Calculated properties

Q: What does G0W0@PBE give for wurtzite ZnO [P6$_{3}$mc] (r2SCAN-optimized structure)?
A: The theoretical least direct gap is 2.82 eV.
Measurements on ZnO (P63mc) find a band gap of 3.35 eV (300 K).

Q: What does GW (G0W0@r2SCAN) give for LaGeBO5 [P31]?
A: The theoretical least direct gap is 7.14 eV, the theoretical band gap with spin-orbit coupling is 7.13 eV and the theoretical least direct gap with spin-orbit coupling is 7.15 eV.